monoclinic Ti₄Pd₂₀AgAu₁₁In₄ (P2)
functional: r2SCAN meta-GGA
theoretical density: 13.08 g/cm³
decomposition energy (negative if stable): 17 meV per atom
cohesive energy E_c: 4.22 eV atom⁻¹
total DOS at the Fermi energy: 0.17 per eV per atom